RPBE predicts that Co on Al's site in CuAl2 (space group I4/mcm) (remark: it's magnetic in only some functionals) has a Co defect site moment along the supercell's total magnetic moment of 1.09 Bohr magnetons.

r2SCAN meta-GGA predicts that an O atom (bonded to 4 In at 2.06 to 2.54 Å) in a-InGaZnO (In:Ga:Zn = 3:2:1) (pristine, quenched model 2) (remark: such values missed their lab check; a learned potential made the glass) has a C_Q(¹⁷O) of 2.51 MHz and a η$_{Q}$ of 0.57.

r2SCAN meta-GGA predicts that a tellurium atom occupying an oxygen lattice site in β-gallium(III) oxide (space group C2/m, monoclinic) (3-fold Ga-coordinated O site, mean distance 1.91 Å, total magnetic moment 1 μB for q = +3 and 0 μB for q = +2) (remark: one charge is never the lowest (negative U); such barriers missed their lab check, and real ones can be far lower) has a height of the crossing point above the initial-state minimum in the configuration coordinate diagram, electron capture at q = +3 of 0.45 eV and a Marcus activation energy for electron capture by the defect in charge state +3 of 0.39 eV.

rev-vdW-DF2 gives cyclo[CH$_{2}$CH$_{2}$CH$_{2}$CH$_{2}$CH$_{2}$CH$_{2}$CH$_{2}$CH]_ads → cyclo[CH$_{2}$CH$_{2}$CH$_{2}$CH$_{2}$CH$_{2}$CH$_{2}$CHCH]_ads + H_ads at the rhodium (211) surface (remark: this method missed its lab check) an activation energy from the adsorbed reactant of 0.03 eV.

HSE06 on r2SCAN+rVV10 geometries predicts that ZrO$_{2}$ (polar orthorhombic Pca2₁) doped with Sm on 18.8% of the cation sublattice and charge-balanced by vacancies on 4.69% of O sites (fully relaxed, single Zr$_{26}$Sm$_{6}$O$_{61}$ SQS) (remark: not checked against measurements; the polar phase is strongly distorted; 4f levels left out) has a calculated bandgap (counting any defect levels) of 5.08 eV.

scalar-relativistic r2SCAN gives an isolated neutral H–Y atom pair (lowest-lying electronic state obtained) a highest occupied molecular orbital (HOMO) energy at r = 0.25 Å of -3.14 eV, a highest occupied molecular orbital (HOMO) energy at r = 0.3 Å of -3.10 eV, a highest occupied molecular orbital (HOMO) energy at r = 0.35 Å of -3.76 eV, a highest occupied molecular orbital (HOMO) energy at r = 0.4 Å of -3.69 eV, a highest occupied molecular orbital (HOMO) energy at r = 0.45 Å of -3.51 eV and a highest occupied molecular orbital (HOMO) energy at r = 0.5 Å of -3.29 eV.

r2SCAN+rVV10 gives Si-doped rutile TiO$_{2}$ (1 Si replacing Ti in 8 formula units) (epitaxial (110) film fully strained on a RuO$_{2}$ substrate, P1 phase, parent rutile axes a ≤ b) (remark: not checked against measurements; for one orientation of the dopants; undoped rutile TiO2 comes out much too soft; includes local shifts around the defects) a mean polar off-centring of titanium along the a axis of 0.010 Å, an average b-axis polar displacement of titanium atoms of 0.007 Å and an average polar displacement of Ti along c of 0.067 Å.

CCSD(T)//ωB97X-D3(BJ) predicts that the Br-loss channel forming SbCl⁻ in DEA to gaseous SbClBr (remark: not checked against measurements) has a reaction threshold energy from thermochemistry at 0 K of 1.09 eV.

RPBE predicts that the Σ59 (3 3 10)[1-10] symmetric tilt grain boundary in bcc Mo (remark: not checked against measurements) has a work of separation of 3.85 J m-2.

DFT (PBEsol) gives TiO$_{2}$:Al,H (rutile, 1 Al_Ti + 1 H_i in 8 f.u.) (lowest-energy configuration found, (110) film coherently strained to RuO$_{2}$, space group P1) (remark: not checked against measurements) a calculated bandgap of 2.22 eV.

PBEsol on HSE06 geometries gives a complex of a carbon vacancy and a carbon vacancy in 4H-silicon carbide (4H polytype, charge +1, spin 1/2, on the hexagonal site of C and the quasi-cubic site of C, about Cs symmetry, nucleus: Si with 4 C at 1.88 to 1.90 Å, 3.05 Å from the atom with the most spin, mean of 2 alike) a net unpaired spin inside the atomic Voronoi polyhedron of 0.016 electrons.

DFT (PBEsol) predicts that H atoms dispersed at random in the lattice interstices of MoSi$_{2}$ (molybdenum disilicide) (space group I4/mmm, tetragonal) (5.8 defects per 100 lattice sites) has an atomic RMSD from ideal lattice sites of 0.06 Å, a largest principal strain against the perfect crystal at equal volume (in any cell, uncertain by up to 2 points) of 0.2 %, a mean coordination number (CN) of an interstitial with Si atoms of 2 and a mean coordination number (CN) of an interstitial with Mo atoms of 2.

DFT (PBEsol) predicts that cation-codoped polar orthorhombic ZrO$_{2}$ containing Gd (3.12% of cation sites) and Ta (3.12% of cation sites) (fully relaxed, single Zr$_{30}$GdTaO$_{64}$ SQS) (remark: not checked against measurements) has a ⟨ε$_{∞}$⟩ of 5.52.

ωB97M-V//ωB97X-D3(BJ) predicts that the gas-phase ion-pair formation e⁻ + In(O2CH) → In⁺ + O2CH⁻ + e⁻ (remark: not checked against measurements) has a reaction threshold energy from thermochemistry at 0 K of 6.78 eV.

B2GP-PLYP-D3(BJ)//ωB97X-D3(BJ) predicts that the F-loss channel forming IrHF⁻ in DEA to gaseous IrHF$_{2}$ (remark: not checked against measurements) has a reaction threshold energy from thermochemistry at 0 K of 2.10 eV.

DFT-LDA gives cation-codoped polar orthorhombic Hf$_{0.5}$Zr$_{0.5}$O$_{2}$ containing Y (12.5% of cation sites) and Nb (12.5% of cation sites) (unstressed, one Hf$_{12}$Zr$_{12}$Y$_{4}$Nb$_{4}$O$_{64}$ special quasi-random structure, single-domain, long axis labelled 1, positive 3 along the polarization relative to the fluorite parent phase) (remark: not checked against measurements) a C44 of 86 GPa, a C55 of 89 GPa and a C66 of 128 GPa.

r2SCAN+rVV10 on rescaled PBEsol geometries gives the (01-16) surface of Co (space group P63/mmc) (unreconstructed, vicinal to (0001)) (remark: not checked against measurements) an electron work function of 4.64 eV. Measurements on Co (hcp, P63/mmc) find a work function of 5 eV.

CCSD(T)//ωB97X-D3(BJ) predicts that the electron-induced fragmentation of a free Cd(OH) molecule into a singly charged cadmium cation, neutral OH and 2 outgoing electrons (remark: not checked against measurements) has a reaction threshold energy from thermochemistry at 0 K of 10.27 eV.

HSE06-D3(BJ)//r2SCAN+rVV10 with a CCSD(T) cluster correction predicts that the reaction O-H* + SiH3(NiPr2) → O-SiH2(NiPr2)* + H2 (first ligand exchange) on amorphous SiO$_{2}$ with a surface OH density of 4.1 nm⁻² (1.45 nm² surface cell) (remark: r2SCAN+rVV10 missed its lab check on barriers; includes a rearrangement after desorption; one patch of a glass that a learned potential made) has an overall activation energy (maximum energy increase from any state to any later state, including desorption) of 1.57 eV.

r2SCAN with semicore states predicts that a Zn atom (bonded to 4 O at 1.92 to 2.04 Å) in low-density a-InGaZnO$_{4}$ (ρ = 4.75 g/cm³) (pristine, quenched model 5) (remark: such values missed their lab check; a learned potential made the glass) has a QCC C_Q for Zn-67 of 31.7 MHz.

r2SCAN meta-GGA predicts that a vacancy of Zr in HfZrO4 (space group Pc) (net spin 0 μB at charge -2 and 1 μB at charge -3, in a metastable form at charge -3) (remark: one charge is never the lowest (negative U); this method missed its lab check) has a (2-/3-) CTL above the VBM of 1.20 eV and a (2-/3-) CTL below the CBM of 3.27 eV.

ωB97X-D3(BJ) predicts that gaseous RhBr(CO)⁻ (doublet, anion of: bromo(carbonyl)rhodium) has a Rh–Br distance of 2.485 Å, a Rh–C distance of 1.810 Å and an angle between the Rh–Br and Rh–C bonds of 180 deg.

HSE06 hybrid DFT predicts that vacant O site near the boundary between non-crystalline Al$_{2}$O$_{3}$ and non-crystalline InGaZnO$_{4}$ (3.1 Å deep in a-Al$_{2}$O$_{3}$ from interface 2, bonded to 3 Al, for E$_{F}$ at the valence band edge of a-InGaZnO$_{4}$ and O$_{2}$ molecules as the reservoir) (remark: one site in one model; not checked against measurements) has a formation energy of the defect with charge q = +1 of 2.08 eV and a formation energy of the defect with charge q = 0 of 5.62 eV.

HSE06 ΔSCF on r2SCAN geometries gives a complex of substitutional nitrogen and substitutional silicon in germanium-I (at the measured lattice, charge -1, atom: N with 1 Si at 1.77 Å and 2 Ge at 1.97 to 1.98 Å, part of the defect) (remark: such values missed their lab check; one k-point can split like atoms by about 0.3 eV) a N 1s core-level shift with respect to N_Ge in the -1 charge state of 0.15 eV.

PBE0-D3(BJ) predicts that the gas-phase reaction AlF2I → AlFI + F (remark: not checked against measurements) has an enthalpy of reaction at 298 K of 607.7 kJ mol⁻¹ and an entropy change of the reaction at 298 K and 1 bar of 143 J/(mol K).

LAK on r2SCAN geometries gives an In atom (bonded to 5 O; to 6 O without the defect; 2.38 Å from the defect) at an O vacancy (charge +2; the missing O was bonded to 1 In and 2 Zn; nearest metals Zn at 2.2 Å, Zn at 2.3 Å, In at 2.4 Å, Zn at 3.1 Å and In at 3.1 Å) in a-InGaZnO (In:Ga:Zn = 2:1:3) (remark: such values missed their lab check, which had only other elements; a learned potential made the glass) a ¹¹⁵In quadrupole coupling C_Q (eQV_zz/h) of -321 MHz.

LAK + Boltzmann transport gives D022 Al3Hf(112) under a thin melt-quenched Al2O3 layer (52 atoms/nm² layer, averaged over 2 samples, 116 Å² surface cell) (remark: the same calculation in r2SCAN missed its lab check on pure metals; a learned potential made the layer) a 1 - p (0 for a specular surface) of 0.861, a resistivity increase due to surface scattering times film thickness, per surface, for thick films, averaged over the direction of current flow of 22.76 μΩ cm nm, an excess resistivity × film thickness per surface, thick-film limit, for current flow along [11-1] of 26.21 μΩ cm nm and an excess resistivity × film thickness per surface, thick-film limit, for current flow along [1-10] of 19.30 μΩ cm nm.

r2SCAN ΔSCF on HSE06 geometries predicts that a Hf atom (bonded to 6 O at 2.00 to 2.67 Å and 1 H at 2.15 Å; bonded to the added H; 1.2 Å into the monoclinic HfO2 from the interface) at an O vacancy with added 2 H (charge +2; 0.1 Å into the monoclinic HfO2 from the interface) in a stack of (001)-oriented monoclinic HfO$_{2}$ on amorphous SiO$_{2}$ (remark: atoms' shifts narrowly missed their lab check; one small model of the interface; the frozen core made Hf's shifts 21% too large in test molecules) has a Hf 4f core-electron binding energy (CEBE) minus its mean inside the monoclinic HfO$_{2}$ without the defect of 1.24 eV.

r2SCAN+rVV10//rev-vdW-DF2 predicts that the reaction cyclo[CH2CH2CH2CH2CH]* → cyclo[CH2CH2CH2CHCH]* + H* on Si-terminated HfSi(210) (axes b < c < a) (remark: the same calculation in rev-vdW-DF2 missed its lab check) has an activation energy from the adsorbed reactant of 0.46 eV.

HSE06//r2SCAN+rVV10 gives the removal of one surface atom as SO(g) on single layer of MoS$_{2}$ in which 0.7 sulfur atoms per nm² have each been exchanged for 2 O (surface unit cell of 1.40 nm²) (remark: not checked against measurements; an upper bound) a ΔE$_{rem}$ (minimum over sites found, any ligands supplied by the surface) of 3.49 eV.

HISS predicts that a V_O defect in the vicinity of the polar-face 4H-SiC/nitrided SiO$_{2}$ interface (5.5 Å into the amorphous SiO2 from interface 1, the Si face, (0001), of 4H-SiC against nitrided SiO2, at a site bonded to 2 Si, Fermi level at the VBM of 4H-SiC, against O2 molecules) (remark: one site in one model; not checked against measurements) has a formation energy of the defect with charge q = 0 of 6.24 eV.

ωB97M-V//PBE0-D3(BJ) gives gaseous Cr(dmp)3 (dmp: 3-dimethylaminopropyl) a multiplicity of the most stable spin state of 4.